{"formula": "a-InGaZnO₄", "case": "O atom (bonded to 1 In, 1 Ga and 2 Zn at 1.82 to 2.43 Å), non-defective cell, melt-quench realization 3", "xc": "r2SCAN with semicore states", "remark": "such values missed their lab check; a learned potential made the glass", "quadrupole coupling C_Q of ¹⁷O [MHz]": 3.96}
{"formula": "clean Ge(001)-2×1 with +1.5% in-plane biaxial strain", "case": "reaction SiH4(g) → SiH3* + H* (dissociative adsorption) at the two atoms of one dimer (bare Ge and bare Ge), surface supercell of 2.64 nm²", "xc": "HSE06-D3(BJ)//r2SCAN+rVV10", "remark": "not checked against measurements", "adsorption energy before reaction (negative if bound) [eV]": -0.48, "reaction energy (from the separated reactants to the product) [eV]": -1.60}
{"formula": "porous organosilicate glass (SiCOH) with two methyl groups to three Si (modelled as Si27C18O45H54)", "case": "one H2O molecule, at one cell's lowest site, centred 2.69 Å from the nearest atom of the undisturbed glass, closest contact H to O 1.99 Å", "xc": "r2SCAN+rVV10", "remark": "not checked against measurements; the glass is a bond-switching model", "solution energy (from the free gas, negative if bound) [eV]": -0.44, "zero-point correction to the solution energy [eV]": 0.08}
{"formula": "amorphous SiO₂ with 4.1 OH groups/nm²", "case": "O atom (in C4H11OSi; bonded to C and Si; accepting an H bond from O) of the adsorbed product of the step O-H* + SiMe3(OEt) → O-SiMe2(OEt)* + CH4, coverage 0.69 × 10¹⁴ cm⁻²", "xc": "r2SCAN+rVV10", "remark": "one small patch, and a learned potential made the glass; the surface is metastable, as it has a lower form; the product may have lower forms", "bond length O-C [Å]": 1.44, "bond length O-Si [Å]": 1.66, "hydrogen-bond length from H to its acceptor (accepted from O) [Å]": 1.69, "height above the adsorbate-free surface's top heavy atom [Å]": 0.2}
{"formula": "TiSi₂(001) (Strukturbericht C54, clean surface)", "case": "C atom (bonded to 3 H and Pt; one of 2 alike) of intact adsorbed Pt(MeCp)Me3, coverage 0.64 × 10¹⁴ cm⁻²", "xc": "r2SCAN ΔSCF on r2SCAN+rVV10 geometries", "remark": "its lab check passed, but had no case like this; the thin slab distorts; the surface is metastable, as it has a lower form; partly dissociated, with a bond stretched by over 18%; at best metastable, as a reacted form is lower", "core-level C 1s binding energy (from the Fermi level, calibrated to one measured line) [eV]": 283.21}
{"formula": "antipolar orthorhombic (Pbca) ZrO2 with Y on 6.25% of the cation sites and compensating vacancies on 1.56% of the O sites", "case": "clamped to the polar phase's (001) plane at +3% biaxial strain, in its own lowest orientation, one quasi-random Zr30Y2O63 cell", "xc": "r2SCAN+rVV10", "mean Bader charge of Y [e]": 2.24, "mean Bader charge of Zr [e]": 2.68, "mean Bader charge of O [e]": -1.35}
{"formula": "Rh (111) surface", "sg": "Fm-3m, No. 225", "xc": "optB88-vdW//rev-vdW-DF2", "remark": "not checked against measurements", "surface energy [J/m²]": 2.28}
{"formula": "gaseous ScCp2F", "xc": "PBE0-D3(BJ)", "shortest Sc-C distance (centre to ligand) [Å]": 2.464, "longest Sc-C distance (centre to ligand) [Å]": 2.491, "Sc-F distance (centre to ligand) [Å]": 1.870, "intrinsic atomic orbital charge on the central Sc [e]": 1.42, "Bader charge on the central Sc [e]": 1.93}